{"formula": "HfAuAl", "sg": "No. 194", "xc": "SCAN+rVV10", "remark": "doubtful: it includes the strain energy of another functional's geometry", "ΔEf [eV per atom]": -0.8}
{"formula": "Au4Ag3In2", "sg": "No. 12", "xc": "optB88-vdW", "remark": "doubtful: it includes the strain energy of another functional's geometry", "ΔEf [eV per atom]": -0.1}